| compound | symmetry | case | functional | remark | initial-state Zr 3d binding-energy shift from the perfect crystal (one atom 3.1 Å from the defect's centre) [eV] | initial-state Zr 3d binding-energy shift from the perfect crystal (one atom 3.4 Å from the defect's centre) [eV] | initial-state Zr 3d binding-energy shift from the perfect crystal (one atom 3.5 Å from the defect's centre) [eV] | initial-state Zr 3d binding-energy shift from the perfect crystal (one atom 3.6 Å from the defect's centre) [eV] | initial-state Zr 3d binding-energy shift from the perfect crystal (one atom 3.7 Å from the defect's centre) [eV] |
|---|---|---|---|---|---|---|---|---|---|
| monoclinic ZrO2 | P21/c | As on Zr's site, charge -1 | DFT-r2SCAN | such values missed their lab check, which had only other elements | -0.04 | -0.11 | -0.19 | -0.26 | -0.08 |